DFT results

According to DFT (PBEsol), Mg_Li in LiNa3I4 (No. 215) (1/4 substitution) has a lattice constant a of 6.924 Å, a mean distance from the doped site to its 4 nearest neighbours of 2.986 Å and a change in volume per atom of 2.131 %.